Computed values

1. La<sub>2</sub>OSe<sub>2</sub>, two-dimensional crystal: r2SCAN meta-GGA ionization energy 4.86 eV
2. lead chloride, two-dimensional crystal: DFT (PBEsol) ionization energy 7.23 eV
3. BiTeI, sheet: HSE03 (remark: doubtful) ionization energy 6.23 eV
4. InGa<sub>5</sub>Te<sub>6</sub>, two-dimensional crystal, both in-plane lattice constants changed by +1.2%: DFT (PBEsol) ionization energy 5.10 eV
5. Sn<sub>3</sub>S<sub>2</sub>Se<sub>4</sub>, two-dimensional crystal, both in-plane lattice constants changed by +0.8%: PBEsol+SOC (remark: doubtful) ionization energy 6.00 eV
6. molybdenum ditelluride, two-dimensional crystal, uniaxial strain of +1.6% in the sheet plane, transverse to the shortest primitive vector: HSE06@PBE ionization energy 4.99 eV
7. indium monosulfide, two-dimensional crystal, at the lattice parameters of InSe: HSE06@PBE ionization energy 6.65 eV
8. indium monoselenide, two-dimensional crystal: PBE+D3(BJ)+SOC ionization energy 5.90 eV